{"formula": "reaction Ru(CH2CHCHCH2)(PhEt)* → Ru(CH2CHCHCH)(PhEt)* + H* on Ru(0001) precovered with 3.8 NH per nm²", "case": "1.59 nm² cell, PhEt: ethylbenzene", "xc": "RPBE//rev-vdW-DF2", "transition-state energy relative to the gas-phase reactant [eV]": 1.18}
{"formula": "CH3CH2I* → C2H5* + I* on Ir(111) already carrying 2.9 × 10¹⁴ CH2CHCH2/cm²", "case": "slab area 1.03 × 10⁻¹⁴ cm² per cell", "xc": "optB88-vdW//rev-vdW-DF2", "remark": "the same calculation in rev-vdW-DF2 missed its lab check on clean surfaces' barriers; the program warned about an electronic state; the layer rearranges into a higher form than its reference, and a lower one may exist; any barrier to entering the layer is left out", "transition-state energy relative to the gas-phase reactant [eV]": -0.19}
{"formula": "reaction Rh(EtCp)(cod)* → Rh(cod)* + (EtCp)* on Rh(111) precovered with 10.2 H per nm²", "case": "1.57 nm² cell, cod: 1,5-cyclooctadiene", "xc": "optB88-vdW//rev-vdW-DF2", "remark": "the same calculation in rev-vdW-DF2 missed its lab check on clean surfaces' barriers; the path may rise further; any barrier to entering the layer is left out; only an estimate, as no saddle converged", "transition-state energy relative to the gas-phase reactant [eV]": -0.98}
{"formula": "HCOOH* → COOH* + H* on Mo(321) already carrying 3.6 × 10¹⁴ N(CH3)2/cm²", "case": "slab area 1.11 × 10⁻¹⁴ cm² per cell", "xc": "r²SCAN+rVV10//rev-vdW-DF2", "remark": "the same calculation in rev-vdW-DF2 missed its lab check on clean surfaces' barriers; any barrier to entering the layer is left out", "transition-state energy relative to the gas-phase reactant [eV]": -1.64}